According to GGA-PBE, hexagonal Tb₃Ni₇B₂ [P6₃/mmc, #194] has a lattice constant a of 5.082 Å and a lattice constant c of 14.29 Å. In experiments on Tb3Ni7B2 (P63/mmc), a = 5.097 Å (298 K).
According to r²SCAN+rVV10, FeC2N2Te2 [C2/m] (remark: doubtful) has a mean electron mass of 0.60 m_e.
According to GGA-PBEsol, trigonal Pb₃Se₂Te [P3̄m1, #164] ((0001) biaxial strain, ε = +0.75%) has an energy relative to the unstrained cell of 0.684 meV/atom and a mean in-plane stress, positive in tension of 0.516 GPa.
According to GFN1-xTB (tight binding), alpha-Ti [P6₃/mmc, #194] ((0001) plane strained biaxially by +1%, remaining dimensions unchanged) has an energy relative to the unstrained cell of 4.795 meV/atom and a mean in-plane stress, positive in tension of 3.562 GPa.
At the r²SCAN level, Pb2TaSnO6 [P4/mmm] (on the lattice of Ca2TaSnO6) shows a mean distance to the nearest neighbour of 2.160 Å and a mean distance from the Pb site to its 12 nearest neighbours of 2.845 Å.
According to rev-vdW-DF2, orthorhombic B₃Sb₂As [Imm2, #44] has a hole mass (harmonic mean over directions) of 0.223 m_e.
At the GGA-PBEsol level, orthorhombic In₂AlN₃ [Immm, #71] shows a bulk modulus of 198 GPa.
At the MACE-MPA-0 (machine-learned potential) level, monoclinic InGa₂AlO₆ [Cm, #8] ((001) biaxial strain, ε = +0.5%) shows an energy relative to the unstrained cell of 0.513 meV/atom and a mean in-plane stress, positive in tension of 1.423 GPa.